{"formula": "monoclinic Ag4Mn2O5Rb2", "sg": "No. 14", "xc": "PBE+U", "formation enthalpy [eV/atom]": -1.0}
{"formula": "In4PAs2Sb", "sg": "Cm", "xc": "GGA-PBEsol", "formation enthalpy [eV/atom]": -0.1}
{"formula": "tetragonal AsCo2Cu2P", "sg": "No. 99", "xc": "PET-OMat-S (machine-learned potential)", "formation enthalpy [eV/atom]": 0.0}
{"formula": "hexagonal AgK5Se3", "sg": "No. 189", "xc": "LDA", "remark": "doubtful: it includes the strain energy of another functional's geometry", "formation enthalpy [eV/atom]": -0.8}
{"formula": "Na3TaNb2O9", "sg": "Amm2", "xc": "r²SCAN", "formation enthalpy [eV/atom]": -2.7}
{"formula": "ZrSn2S6", "case": "sheet", "xc": "LDA", "formation enthalpy [eV/atom]": -0.8}
{"formula": "hexagonal MoSeTe", "sg": "No. 187", "xc": "LDA", "remark": "doubtful: it includes the strain energy of another functional's geometry", "formation enthalpy [eV/atom]": -0.5}
{"formula": "rhombohedral AgCo3Ti2", "sg": "No. 166", "xc": "revTPSS", "remark": "doubtful: it includes the strain energy of another functional's geometry", "formation enthalpy [eV/atom]": 0.0}
{"formula": "tetragonal Ba2BiNbO6", "sg": "No. 87", "xc": "TPSS", "remark": "doubtful: it includes the strain energy of another functional's geometry", "formation enthalpy [eV/atom]": -2.5}
{"formula": "orthorhombic Ag2GaInTe4", "sg": "No. 40", "xc": "LDA", "formation enthalpy [eV/atom]": -0.2}
{"formula": "rhombohedral Sb3Te6Y", "sg": "No. 160", "xc": "PET-OMat-S (machine-learned potential)", "remark": "doubtful: it includes the strain energy of another functional's geometry", "formation enthalpy [eV/atom]": -0.4}
{"formula": "Ga2AsSb", "sg": "P3m1", "xc": "GGA-PBE", "formation enthalpy [eV/atom]": -0.2}
{"formula": "rhombohedral HgPbS2", "sg": "No. 166", "xc": "GGA-PBEsol", "formation enthalpy [eV/atom]": -0.3}
{"formula": "trigonal Cu2InO4Y", "sg": "No. 164", "xc": "MACE-MPA-0 (machine-learned potential)", "formation enthalpy [eV/atom]": -1.9}
{"formula": "rhombohedral IMg2P", "sg": "No. 160", "xc": "r²SCAN", "remark": "doubtful: it includes the strain energy of another functional's geometry", "formation enthalpy [eV/atom]": -0.8}
{"formula": "rhombohedral GaInS2", "sg": "No. 160", "xc": "r²SCAN+D4", "remark": "doubtful: it includes the strain energy of another functional's geometry", "formation enthalpy [eV/atom]": -0.7}
{"formula": "orthorhombic Fe2NiPt", "sg": "No. 47", "xc": "SCAN", "remark": "doubtful: it includes the strain energy of another functional's geometry", "formation enthalpy [eV/atom]": -0.3}
{"formula": "AlWCo4", "sg": "F-43m", "xc": "GGA-PBEsol", "formation enthalpy [eV/atom]": -0.1}
{"formula": "hexagonal InTe4V", "sg": "No. 187", "case": "ferromagnetic", "xc": "PBE+D3(BJ)", "formation enthalpy [eV/atom]": -0.1}
{"formula": "orthorhombic Nb5Ta3", "sg": "No. 47", "xc": "MACE-MPA-0 (machine-learned potential)", "formation enthalpy [eV/atom]": 0.0}
{"formula": "Rb3TaSe4", "sg": "I-42m", "xc": "PW91", "remark": "doubtful: it includes the strain energy of another functional's geometry", "formation enthalpy [eV/atom]": -1.1}
{"formula": "rhombohedral AsIn2P", "sg": "No. 160", "xc": "GGA-PBE", "formation enthalpy [eV/atom]": -0.2}
{"formula": "SnGe3Si2N8", "sg": "Pm", "xc": "r²SCAN", "formation enthalpy [eV/atom]": -0.4}
{"formula": "trigonal Mg3P2", "sg": "No. 164", "measured": "Mg3P2 (cubic, Ia-3): formation enthalpy = -466 kJ/mol", "xc": "GGA-PBEsol", "formation enthalpy [eV/atom]": -0.6}